Calculated properties

Compound  Symmetry  Theory  g(EF) [per eV per atom]
tetragonal Zn5AuAg2  I4/mmm, tetragonal  DFT (r2SCAN)  0.23
Mg3Ga7  C2/m  DFT (r2SCAN)  0.33
orthorhombic MoW5V2  Pbam, orthorhombic  DFT (r2SCAN)  0.38
SrZn2GaSn  I4mm  DFT (r2SCAN)  0.23